Calculated properties

When RbNaSb2S4 (space group C2) is calculated with HSE06 (remark: without LO-TO splitting), the highest-frequency Γ mode without LO–TO splitting is 347 1/cm.
When FeGa (space group Pm-3m) is calculated with HSE06 (remark: without LO-TO splitting), the highest-frequency Γ mode without LO–TO splitting is 158 1/cm.
When SrBa2Br5Cl (space group Cm) is calculated with r²SCAN (remark: without LO-TO splitting), the highest-frequency Γ mode without LO–TO splitting is 143 1/cm.
When Ge$_{6}$SiC (space group P3m1) (ε$_{biax}$ = +1.5% in the (0001) plane, all other strains zero) is calculated with r²SCAN (remark: without LO-TO splitting), the highest-frequency Γ mode without LO–TO splitting is 638 1/cm.
When KPbTlBr$_{6}$ (space group P312) is calculated with GGA-PBEsol (remark: without LO-TO splitting), the highest-frequency Γ mode without LO–TO splitting is 144 1/cm.
When CaMgPH (space group R$\bar{3}$m) (biaxially strained by +2% in the (11$\bar{2}$0) plane) is calculated with HSE06 (remark: without LO-TO splitting), the highest-frequency Γ mode without LO–TO splitting is 1148 1/cm.
We ran GGA-PBEsol on MgMo$_{2}$O$_{4}$ (space group Fd$\bar{3}$m) (3 GPa) (remark: without LO-TO splitting) and found that its highest-frequency Γ mode without LO–TO splitting is 765 1/cm.
We ran r²SCAN on GaAl$_{2}$Sb$_{3}$ (space group P3m1) (2 GPa) (remark: without LO-TO splitting) and found that its highest-frequency Γ mode without LO–TO splitting is 340 1/cm.
When LiAlS2 (space group P63/mmc) is calculated with PET-OMat-S (machine-learned potential) (remark: without LO-TO splitting), the highest-frequency Γ mode without LO–TO splitting is 689 1/cm.
When PbWF$_{6}$ (space group Fm$\bar{3}$m) is calculated with GGA-PBEsol (remark: without LO-TO splitting), the highest-frequency Γ mode without LO–TO splitting is 589 1/cm.
We ran PET-OMAD-S+D3(BJ) (machine-learned potential) on CdSbCl (space group P2$_{1}$/m) (remark: doubtful: this method may have relaxed the cell to another structure than the given one; without LO-TO splitting) and found that its highest-frequency Γ mode without LO–TO splitting is 219 1/cm.
When VIrSb (space group F$\bar{4}$3m) (2.5 GPa) is calculated with r²SCAN (remark: without LO-TO splitting), the highest-frequency Γ mode without LO–TO splitting is 219 1/cm.
We ran WC on RbLiZnF$_{6}$ (space group P312) (remark: without LO-TO splitting) and found that its highest-frequency Γ mode without LO–TO splitting is 446 1/cm.
When MgHg4SeTe4 (space group Imm2) (at 2 GPa) is calculated with GAM (remark: without LO-TO splitting), the highest-frequency Γ mode without LO–TO splitting is 245 1/cm.
When Cs2RbTlF4 (space group P2/m) is calculated with GGA-PBEsol (remark: without LO-TO splitting), the highest-frequency Γ mode without LO–TO splitting is 231 1/cm.
When SrMg5Te6 (space group C2/m) is calculated with HSE06 (remark: without LO-TO splitting), the highest-frequency Γ mode without LO–TO splitting is 271 1/cm.